With binary-encounter-Bethe (BEB) theory on Hartree-Fock orbitals with an ωB97M-V threshold, we obtain for gaseous Zr(NH2)(NMe2) (name: amido(dimethylamido)zirconium) (remark: not checked against measurements; its ionization threshold is unsure; Hartree-Fock's electronic state may differ from DFT's; a ground state's spin is unsure; spin-contaminated) a maximum total ionisation cross section by electron impact of 15.9 Å² and an E(σ$_{max}$) for electron-impact ionization of 69 eV.
Calculations on gaseous Mo(CO)5(N2) (name: pentacarbonyl(dinitrogen)molybdenum) with binary-encounter-Bethe (BEB) theory on Hartree-Fock orbitals with an ωB97M-V threshold (remark: not checked against measurements; its ionization threshold is unsure; Hartree-Fock's electronic state may differ from DFT's) yield a maximum total ionisation cross section by electron impact of 20.4 Å² and an E(σ$_{max}$) for electron-impact ionization of 91 eV.